First-principles data

RPBE on r2SCAN geometries gives one impact of a neutral 25 eV Ar atom on clean (100) surface of silicon with buckled dimers in a p(2×2) arrangement (incident at 55° from the normal, on a line that passes 0.80 Å from Si at the top and 1.31 Å from Si 1.4 Å below the top, slab at 0 K) (remark: not checked against measurements; not converged with the k-mesh; one trajectory, not a mean) an energy of the relaxed post-impact slab and all outgoing species at rest, relative to the initial slab plus the isolated projectile of 3.33 eV.

r2SCAN+rVV10 on r2SCAN geometries gives one impact of a neutral 50 eV Ar atom on β-Si3N4(0001) with 6.0 NH2 and 6.0 NH per nm², after 6.0 exchanges per nm² of NH2 for Cl (incident along the normal, aimed at a point 0.1 Å from the highest Si atom, on a line that passes 1.00 Å from Cl 1.7 Å above the top and 0.10 Å from Si 0.1 Å below the top, slab at 0 K) (remark: not checked against measurements; an atom too slow to escape was removed all the same; one trajectory, not a mean) an energy of the relaxed post-impact slab and all outgoing species at rest, relative to the initial slab plus the isolated projectile of 9.92 eV.

RPBE on r2SCAN geometries gives one impact of a neutral 50 eV Ne atom on bare monoclinic HfO2(-111) (incident along the normal, on a line that passes 0.80 Å from O 1.2 Å below the top and 1.59 Å from Hf 1.2 Å below the top, slab at 0 K) (remark: not checked against measurements; one trajectory, not a mean) a net reaction energy of the Ne impact, relaxed slab with Ne and all ejecta at rest, against the untouched slab and free projectile of 4.03 eV.

r2SCAN gives one impact of a neutral 5 eV F atom on amorphous SiO2 bearing F, in a rearranged configuration (0 K slab, normal-incidence trajectory whose line lies 0.56 Å from F 1.4 Å under the top and 0.92 Å from Si 2.3 Å under the top) (remark: not checked against measurements; one trajectory, not a mean; a learned potential made the glass) a net reaction energy of the F impact, relaxed slab with F and all ejecta at rest, against the untouched slab and free projectile of -0.65 eV.